| crystal | symmetry | case | method | result |
|---|---|---|---|---|
| TiTa2Nb3 | P4/mmm | - | DFT (r2SCAN) | softest optical mode frequency at q = 0 (negative if unstable) 52.43 1/cm |
| paramontroseite VO₂ | - | +2.4% biaxial strain in the (010) plane, other dimensions held | DFT (r2SCAN) | softest optical mode frequency at q = 0 (negative if unstable) 57.82 1/cm |
| InAgZn | P-6m2 | - | PET-MAD-S 1.6 (machine-learned potential) | softest optical mode frequency at q = 0 (negative if unstable) 33.54 1/cm |
| PtAl₆ | C2/m | - | MACE-MPA-0 (machine-learned potential) | softest optical mode frequency at q = 0 (negative if unstable) 53.38 1/cm |
| ordered MgSi₀.₅Ge₀.₅As₂ | I-4 | - | DFT (PBEsol) | softest optical mode frequency at q = 0 (negative if unstable) 67.02 1/cm |
| K₅InO₂S | P4/mmm | - | DFT (PBEsol) | softest optical mode frequency at q = 0 (negative if unstable) -140.5 1/cm |
| ZrHfGeS₆ | P3m1 | - | r²SCAN+rVV10 | softest optical mode frequency at q = 0 (negative if unstable) 22.56 1/cm |
| ZrGe₂O₆ | Cm | - | DFT (PBEsol) | softest optical mode frequency at q = 0 (negative if unstable) 89.75 1/cm; average high-frequency dielectric constant 4.577; polarization-averaged long-wavelength refractive index 2.139 |
| SrYNO | P4/mmm | - | BLYP | softest optical mode frequency at q = 0 (negative if unstable) -171.1 1/cm |
| ordered Al₁.₅Ga₀.₅SbBi | Fmm2 | -2% uniaxial strain along [010] | CAM-B3LYP+SOC | softest optical mode frequency at q = 0 (negative if unstable) 65.18 1/cm |
| Hf₂ZrGa₃Al₆ | Fmmm | - | DFT (PBEsol) | softest optical mode frequency at q = 0 (negative if unstable) 75.23 1/cm |
| Hg2Zn3Se4Te | R3m | +1% biaxial strain in the (0001) plane, other dimensions held | SevenNet-l3i5+D3(BJ) (machine-learned potential) | softest optical mode frequency at q = 0 (negative if unstable) 17.85 1/cm |